Simulation summary

Co<sub>2</sub>La<sub>2</sub>Cl in No. 187 / r²SCAN, for the best-conducting or the mean polarisation (remark: above a zero of ε1 at 0.45 eV that is too damped to count) / energy ħω_pl of the lowest plasma resonance (highest-conductivity or mean polarisation): 9.30 eV
Ti2Mo4Si5 in Ibam / r²SCAN, for the best-conducting or the mean polarisation (remark: above a zero of ε1 at 1.10 eV that is too damped to count) / energy ħω_pl of the lowest plasma resonance (highest-conductivity or mean polarisation): 20.91 eV
Ni<sub>4</sub>W in No. 87 / r²SCAN, for the best-conducting or the mean polarisation (remark: above a zero of ε1 at 0.82 eV that is too damped to count) / energy ħω_pl of the lowest plasma resonance (highest-conductivity or mean polarisation): 15.16 eV
D023-Ga<sub>3</sub>Zr in No. 139, wavelength: 1550, thickness: 10 / r²SCAN, for the best-conducting or the mean polarisation (remark: above a zero of ε1 at 0.99 eV that is too damped to count) / energy ħω_pl of the lowest plasma resonance (highest-conductivity or mean polarisation): 15.43 eV